With r2SCAN+D4, we obtain for oxygen substituting for fluorine in a sheet of copper(III) fluoride (CuF$_{3}$) (1 in 24) (remark: doubtful) an ionization potential (IP) of 10.04 eV.
Calculations on As substituting for S in NaLiH2S2 [C2] (1 in 8) with SOGGA yield a substitution energy of 2.89 eV.
With r²SCAN, we obtain for Sc6IrRh3Cu2 [Cm] a mass density of 7.396 g/cm3, an avg. NN distance r$_{NN}$ of 2.783 Å, a unit-cell parameter a of 9.186 Å, a length of lattice vector b of 6.364 Å, a c-axis lattice parameter of 7.272 Å and a β (conventional cell) of 108.5 degrees.
Calculations on Sr5N2Se2 [C2/m] with r²SCAN yield a mass density of 4.332 g/cm3, an avg. NN distance r$_{NN}$ of 2.681 Å, a unit-cell parameter a of 14.21 Å, a length of lattice vector b of 5.057 Å, a c-axis lattice parameter of 8.103 Å and a β (conventional cell) of 124.7 degrees.